First-principles data

low-density a-InGaZnO4 model with ρ = 4.75 g·cm⁻³, O atom (bonded to 2 In and 1 Zn; 3.92 Å from the defect) at an O vacancy holding two H (charge +2; as one H on metal and a hydroxyl; the missing O was bonded to 2 In and 1 Ga; nearest metals Ga at 1.7 Å, In at 2.0 Å, In at 2.4 Å, Ga at 3.3 Å and Zn at 3.8 Å)
functional: LAK on r2SCAN geometries
remark: such values missed their lab check; a learned potential made the glass
quadrupole coupling C_Q of ¹⁷O: 4.15 MHz

amorphous mixed oxide of indium, gallium and zinc in the atomic proportions 2:1:1, O atom (bonded to 2 In and 1 Zn at 1.91 to 2.11 Å), defect-free, melt-quenched sample 2
functional: r2SCAN with semicore states
remark: such values missed their lab check; a learned potential made the glass
quadrupole coupling C_Q of ¹⁷O: 4.39 MHz

amorphous mixed oxide of indium, gallium and zinc in the atomic proportions 5:1:6, O atom (bonded to 3 In and 1 Zn; 3.50 Å from the defect) at interstitial H (charge +1; as a hydroxyl; nearest metals In at 2.5 Å, In at 2.7 Å, In at 2.7 Å, Zn at 2.8 Å and Zn at 3.0 Å)
functional: LAK on r2SCAN geometries
remark: such values missed their lab check; a learned potential made the glass
quadrupole coupling C_Q of ¹⁷O: 2.11 MHz

amorphous mixed oxide of indium, gallium and zinc in the atomic proportions 1:1:2, O atom (bonded to 1 In and 3 Zn; 2.90 Å from the defect) at an O vacancy (charge 0; the missing O was bonded to 1 Ga and 3 Zn; nearest metals Ga at 1.4 Å, Zn at 1.7 Å, Zn at 2.0 Å, Zn at 2.2 Å and In at 2.9 Å)
functional: LAK on r2SCAN geometries
remark: such values missed their lab check; a learned potential made the glass
quadrupole coupling C_Q of ¹⁷O: -1.39 MHz

amorphous InZnO_x (In/Zn = 5/1), O atom (bonded to 3 In at 2.05 to 2.17 Å), defect-free, melt-quenched sample 2
functional: LAK on r2SCAN geometries
remark: such values missed their lab check; a learned potential made the glass
quadrupole coupling C_Q of ¹⁷O: 4.81 MHz

amorphous mixed oxide of indium, gallium and zinc in the atomic proportions 2:2:1, O atom (bonded to 1 In and 2 Ga; 3.26 Å from the defect) at interstitial H (charge -1; as H on metal; nearest metals In at 1.7 Å, In at 3.1 Å, In at 3.2 Å, Ga at 3.4 Å and Ga at 3.5 Å)
functional: r²SCAN
remark: such values missed their lab check; a learned potential made the glass; usually not the lowest form at this charge; includes a lasting rearrangement of the glass
quadrupole coupling C_Q of ¹⁷O: 5.69 MHz
field-gradient asymmetry η: 0.59

In2O3 with an amorphous structure, O atom (bonded to 4 In; 3.78 Å from the defect) at an O vacancy holding one H (charge -1; as H on metal; the missing O was bonded to 3 In; nearest metals In at 2.1 Å, In at 2.4 Å, In at 2.5 Å, In at 3.2 Å and In at 3.6 Å)
functional: HSE06 on r2SCAN geometries
remark: such values missed their lab check; a learned potential made the glass; it may ionize in a larger cell; metals trap two of the electrons, and in HSE06 such forms are almost never as stable as charge +1; includes a lasting rearrangement of the glass
quadrupole coupling C_Q of ¹⁷O: -1.52 MHz

amorphous mixed oxide of indium, gallium and zinc in the atomic proportions 3:1:1, O atom (bonded to 3 In and 1 Ga; 3.42 Å from the defect) at an O vacancy holding one H (charge +1; as H on metal; the missing O was bonded to 2 In and 1 Ga; nearest metals Ga at 1.6 Å, In at 2.2 Å, In at 2.6 Å, In at 3.2 Å and In at 3.6 Å)
functional: LAK on r2SCAN geometries
remark: such values missed their lab check; a learned potential made the glass
quadrupole coupling C_Q of ¹⁷O: -1.72 MHz

amorphous mixed oxide of indium, gallium and zinc in the atomic proportions 1:1:4, O atom (bonded to 3 Zn; to 4 Zn without the defect; 3.34 Å from the defect) at an O vacancy holding one H (charge -1; as H on metal; the missing O was bonded to 1 Ga and 2 Zn; nearest metals Zn at 1.6 Å, Zn at 1.7 Å, Zn at 2.1 Å, Zn at 2.2 Å and Zn at 3.3 Å)
functional: HSE06 on r2SCAN geometries
remark: such values missed their lab check; a learned potential made the glass; it may ionize in a larger cell; metals trap two of the electrons, and in HSE06 such forms are almost never as stable as charge +1; includes a lasting rearrangement of the glass
quadrupole coupling C_Q of ¹⁷O: 4.52 MHz

Ga2O3 with an amorphous structure, O atom (bonded to 3 Ga; 3.36 Å from the defect) at interstitial H (charge +1; as a hydroxyl; nearest metals Ga at 2.3 Å, Ga at 2.4 Å, Ga at 2.5 Å, Ga at 2.7 Å and Ga at 3.1 Å)
functional: HSE06 on r2SCAN geometries
remark: such values missed their lab check; a learned potential made the glass
quadrupole coupling C_Q of ¹⁷O: 6.28 MHz

amorphous In-Ga-Zn oxide (In:Ga:Zn = 1:2:1), O atom (of a hydroxyl; neighbours Ga at 1.87 Å (which has 4 O), In at 2.21 Å (6 O), Zn at 2.30 Å (5 O); H at 0.977 Å; 0.98 Å from the defect) at interstitial H (charge +1; as a hydroxyl; nearest metals Ga at 2.4 Å, Zn at 2.7 Å, In at 2.7 Å, Ga at 2.8 Å and In at 3.0 Å)
functional: r²SCAN
remark: such values missed their lab check; a learned potential made the glass
quadrupole coupling C_Q of ¹⁷O: -6.29 MHz
field-gradient asymmetry η: 0.82

amorphous In-Ga-Zn oxide (In:Ga:Zn = 10:1:1), O atom (bonded to 3 In at 2.05 to 2.08 Å), defect-free, quenched sample 4
functional: LAK on r2SCAN geometries
remark: such values missed their lab check; a learned potential made the glass
quadrupole coupling C_Q of ¹⁷O: 4.57 MHz

amorphous InZnO_x (In/Zn = 1/5), O atom (bonded to 4 Zn; 2.98 Å from the defect) at interstitial H (charge +1; as a hydroxyl; nearest metals Zn at 2.5 Å, Zn at 2.5 Å, Zn at 2.6 Å, Zn at 2.7 Å and Zn at 2.8 Å)
functional: HSE06 on r2SCAN geometries
remark: such values missed their lab check; a learned potential made the glass; includes a lasting rearrangement of the glass; the sign means little, as η is near 1
quadrupole coupling C_Q of ¹⁷O: 1.85 MHz

amorphous mixed oxide of indium, gallium and zinc in the atomic proportions 2:1:2, O atom (bonded to 3 In and 1 Zn; to 2 In and 1 Zn without the defect; 3.90 Å from the defect) at an O vacancy holding two H (charge +2; as one H on metal and a hydroxyl; the missing O was bonded to 2 In and 2 Zn; nearest metals In at 2.2 Å, In at 2.6 Å, Zn at 2.7 Å, Zn at 3.0 Å and In at 3.8 Å)
functional: LAK on r2SCAN geometries
remark: such values missed their lab check; a learned potential made the glass; the structure isn't a minimum in HSE06
quadrupole coupling C_Q of ¹⁷O: 5.48 MHz

amorphous mixed oxide of indium, gallium and zinc in the atomic proportions 3:1:2, O atom (bonded to 3 In and 1 Zn; 3.98 Å from the defect) at an O vacancy holding two H (charge +2; as one H on metal and a hydroxyl; the missing O was bonded to 2 In, 1 Ga and 1 Zn; nearest metals In at 2.0 Å, In at 2.2 Å, Ga at 2.2 Å, Zn at 2.9 Å and Ga at 3.4 Å)
functional: r²SCAN
remark: such values missed their lab check; a learned potential made the glass
quadrupole coupling C_Q of ¹⁷O: 1.43 MHz
field-gradient asymmetry η: 0.32

amorphous InGaO_x (In/Ga = 1/1), O atom (bonded to 2 In and 1 Ga; to 1 In and 2 Ga without the defect; 2.96 Å from the defect) at interstitial H (charge +1; as a hydroxyl; nearest metals Ga at 2.3 Å, Ga at 2.3 Å, Ga at 2.5 Å, Ga at 2.9 Å and In at 3.2 Å)
functional: HSE06 on r2SCAN geometries
remark: such values missed their lab check; a learned potential made the glass
quadrupole coupling C_Q of ¹⁷O: 3.58 MHz

amorphous mixed oxide of indium, gallium and zinc in the atomic proportions 4:2:3, O atom (bonded to 1 Ga and 3 Zn; 3.37 Å from the defect) at interstitial H (charge +1; as a hydroxyl; nearest metals Ga at 2.4 Å, Zn at 2.5 Å, In at 2.5 Å, Zn at 2.7 Å and In at 2.7 Å)
functional: LAK on r2SCAN geometries
remark: such values missed their lab check; a learned potential made the glass
quadrupole coupling C_Q of ¹⁷O: -1.50 MHz

amorphous In-Ga oxide (In:Ga = 3:1), O atom (bonded to 3 In and 1 Ga; to 2 In and 1 Ga without the defect; 2.70 Å from the defect) at an O vacancy (charge +2; the missing O was bonded to 4 In and 1 Ga; nearest metals Ga at 2.2 Å, In at 2.2 Å, In at 2.4 Å, In at 2.5 Å and In at 2.6 Å)
functional: LAK on r2SCAN geometries
remark: such values missed their lab check; a learned potential made the glass; includes a lasting rearrangement of the glass
quadrupole coupling C_Q of ¹⁷O: 2.55 MHz

amorphous mixed oxide of indium, gallium and zinc in the atomic proportions 5:1:3, O atom (bonded to 2 In and 2 Ga; to 2 In and 1 Ga without the defect; 3.47 Å from the defect) at an O vacancy (charge +2; the missing O was bonded to 1 Ga and 2 Zn; nearest metals Zn at 2.4 Å, Ga at 2.5 Å, Zn at 2.7 Å, Zn at 3.0 Å and Zn at 3.4 Å)
functional: LAK on r2SCAN geometries
remark: such values missed their lab check; a learned potential made the glass; includes a lasting rearrangement of the glass
quadrupole coupling C_Q of ¹⁷O: 1.58 MHz

amorphous Ga-Zn oxide (Ga:Zn = 5:1), O atom (bonded to 2 Ga and 1 Zn; to 2 Ga and 2 Zn without the defect; 2.52 Å from the defect) at interstitial H (charge +1; as a hydroxyl; nearest metals Ga at 2.5 Å, Ga at 2.5 Å, Zn at 2.5 Å, Zn at 2.5 Å and Ga at 2.6 Å)
functional: r²SCAN
remark: such values missed their lab check; a learned potential made the glass; includes a lasting rearrangement of the glass
quadrupole coupling C_Q of ¹⁷O: 5.28 MHz
field-gradient asymmetry η: 0.25

amorphous GaZnO_x (Ga/Zn = 1/1), O atom (bonded to 4 Zn at 1.93 to 2.01 Å), defect-free, melt-quenched sample 2
functional: r2SCAN with semicore states
remark: such values missed their lab check; a learned potential made the glass
quadrupole coupling C_Q of ¹⁷O: 1.71 MHz

amorphous In-Ga-Zn oxide (In:Ga:Zn = 1:3:2), O atom (bonded to 2 In and 1 Ga; 2.97 Å from the defect) at interstitial H (charge +1; as a hydroxyl; nearest metals Ga at 2.4 Å, Ga at 2.5 Å, Ga at 2.5 Å, Ga at 2.7 Å and In at 3.2 Å)
functional: LAK on r2SCAN geometries
remark: such values missed their lab check; a learned potential made the glass
quadrupole coupling C_Q of ¹⁷O: 4.69 MHz